DFT results

According to SCAN, Al1 As1 B2 Ga1 P3 (Pm) (remark: doubtful: it includes the strain energy of another functional's geometry) has a ΔE$_{mix}$ vs. Pm GaAlB$_{2}$P$_{4}$ and Pm GaAlB$_{2}$As$_{4}$ of -33.17 meV per atom.